First-principles data

LiSc3Se4 (I4/mmm) by Meep, on r²SCAN => wire-grid extinction ratio at 248 nm 35.5 dB, wire-grid transmittance at 248 nm 44 %
Mn5Ti3Ge2O20 (P2/m), gap: own, wavelength: 248, period: 100, width: 30, height: 150 by Meep, on r²SCAN+U => wire-grid extinction ratio at 248 nm 28.0 dB, wire-grid transmittance at 248 nm 44 %
NbV$_3$O$_{10}$ (Pc), gap: HSE06, wavelength: 248, period: 100, width: 27, height: 150 by Meep, on r²SCAN+U with the gap of HSE06 => wire-grid extinction ratio at 248 nm 52.2 dB, wire-grid transmittance at 248 nm 49 %
Ba$_2$Ta$_{15}$O$_{32}$ (R$\bar{3}$) by Meep, on r²SCAN => wire-grid extinction ratio at 248 nm 14.9 dB, wire-grid transmittance at 248 nm 58 %